Calculated properties

- AgLiPdY3 (I4/mmm, No. 139): SCAN (remark: doubtful: it includes the strain energy of another functional's geometry) excess enthalpy over a mechanical mixture of P4/mmm Y3PdAg2 and P4/mmm Y3PdLi2 -30.64 meV/atom